First-principles data

Within hybrid DFT (HSE06), Sc3Y5As2P6 [R-3m] is found to have an energy relative to the composition-weighted average of Y5Sc3As8 and Y5Sc3P8 in their R-3m forms of 3.035 meV atom⁻¹.